First-principles data

tetragonal Rb$_2$KHg$_2$Cl$_7$ (I4/mmm) was studied in r2SCAN+rVV10 shifted to the HSE06 gap, where its refractive index at long wavelengths equals 1.83, its electronic permittivity equals 3.34, its refractive index at 589 nm equals 1.90, its birefringence at long wavelengths equals 0.002, its birefringence at 589 nm equals 0.009 and its onset of direct absorption at 1 per μm equals 3.01 eV.
Within r2SCAN+U+rVV10 shifted to the HSE06 gap, triclinic Mn(AsF$_6$)$_2$ (P-1) is found to have a refractive index at long wavelengths of 1.47, an electronic permittivity of 2.17, a refractive index at 589 nm of 1.48, a birefringence at long wavelengths of 0.005, a birefringence at 589 nm of 0.005 and a Abbe number of 76.
Within r2SCAN shifted to the HSE06 gap, BiInWO6 (P-31c) is found to have a refractive index at long wavelengths of 2.38, an electronic permittivity of 5.65, a refractive index at 589 nm of 2.52, a birefringence at long wavelengths of 0.040, a birefringence at 589 nm of 0.022 and an onset of direct absorption at 1 per μm of 3.33 eV.
Within r2SCAN+U shifted to the HSE06 gap, triclinic MgMn$_4$O$_8$ (P-1) is found to have a refractive index at long wavelengths of 2.20, an electronic permittivity of 4.83, a refractive index at 589 nm of 2.31, a birefringence at long wavelengths of 0.423, a birefringence at 589 nm of 0.504 and an onset of direct absorption at 1 per μm of 2.80 eV.
Within r2SCAN+rVV10 shifted to the HSE06 gap, triclinic C$_{16}$H$_{36}$N$_4$NiO$_4$P$_2$S$_4$ (P-1) is found to have a refractive index at long wavelengths of 1.68, an electronic permittivity of 2.84, a refractive index at 589 nm of 1.71, a birefringence at long wavelengths of 0.180, a birefringence at 589 nm of 0.204 and a Abbe number of 34.
monoclinic Cs$_5$H$_4$Br (C2/m) was studied in r2SCAN+rVV10 shifted to the HSE06 gap, where its refractive index at long wavelengths equals 1.68, its electronic permittivity equals 2.82, its refractive index at 589 nm equals 1.72, its birefringence at long wavelengths equals 0.005, its birefringence at 589 nm equals 0.006 and its Abbe number equals 19.
Within r2SCAN shifted to the HSE06 gap, rhombohedral BaCd$_2$(AsO$_4$)$_2$ (R-3) is found to have a refractive index at long wavelengths of 1.84, an electronic permittivity of 3.40, a refractive index at 589 nm of 1.87, a birefringence at long wavelengths of 0.000, a birefringence at 589 nm of 0.002 and a Abbe number of 39.
BeAlH5 (C2/c) was studied in r2SCAN shifted to the HSE06 gap, where its refractive index at long wavelengths equals 1.81, its electronic permittivity equals 3.28, its refractive index at 589 nm equals 1.85, its birefringence at long wavelengths equals 0.039, its birefringence at 589 nm equals 0.043 and its Abbe number equals 33.
Within r2SCAN shifted to the HSE06 gap, AgCuF3 (P21/c) is found to have a refractive index at long wavelengths of 1.75, an electronic permittivity of 3.05, a refractive index at 589 nm of 1.80, a birefringence at long wavelengths of 0.073, a birefringence at 589 nm of 0.098 and a Abbe number of 16.
Within r2SCAN shifted to the HSE06 gap, Cs2TaClF6 (C2/m) is found to have a refractive index at long wavelengths of 1.54, an electronic permittivity of 2.36, a refractive index at 589 nm of 1.55, a birefringence at long wavelengths of 0.021, a birefringence at 589 nm of 0.022 and a Abbe number of 55.
Within r2SCAN+U shifted to the HSE06 gap, Fr2CeAgBr6 (Fm-3m) is found to have a refractive index at long wavelengths of 1.73, an electronic permittivity of 2.98, a refractive index at 589 nm of 1.75, a Abbe number of 45, an onset of direct absorption at 1 per μm of 5.55 eV and a calculated onset above band gap of 1.00 eV.
Within r2SCAN+rVV10 shifted to the HSE06 gap, monoclinic CsKMgCl$_4$ (P2$_1$/m) is found to have a refractive index at long wavelengths of 1.60, an electronic permittivity of 2.56, a refractive index at 589 nm of 1.62, a birefringence at long wavelengths of 0.011, a birefringence at 589 nm of 0.011 and a Abbe number of 51.
Ag3GeP7 (P21/m) was studied in r2SCAN shifted to the HSE06 gap, where its refractive index at long wavelengths equals 3.71, its electronic permittivity equals 13.7, its refractive index at 589 nm equals 4.74, its birefringence at long wavelengths equals 0.187, its birefringence at 589 nm equals 0.783 and its onset of direct absorption at 1 per μm equals 1.40 eV.
orthorhombic BaSr$_2$TiO$_5$ (Immm) was studied in r2SCAN shifted to the HSE06 gap, where its refractive index at long wavelengths equals 2.01, its electronic permittivity equals 4.04, its refractive index at 589 nm equals 2.06, its birefringence at long wavelengths equals 0.035, its birefringence at 589 nm equals 0.040 and its Abbe number equals 27.
triclinic Tl$_2$BeSnF$_6$ (P1) was studied in r2SCAN shifted to the HSE06 gap, where its refractive index at long wavelengths equals 1.79, its electronic permittivity equals 3.20, its refractive index at 589 nm equals 1.84, its birefringence at long wavelengths equals 0.069, its birefringence at 589 nm equals 0.083 and its Abbe number equals 22.
orthorhombic Mg$_2$ZrS$_4$ (Cmcm) was studied in r2SCAN shifted to the HSE06 gap, where its refractive index at long wavelengths equals 2.73, its electronic permittivity equals 7.47, its refractive index at 589 nm equals 2.94, its birefringence at long wavelengths equals 0.204, its birefringence at 589 nm equals 0.238 and its onset of direct absorption at 1 per μm equals 1.38 eV.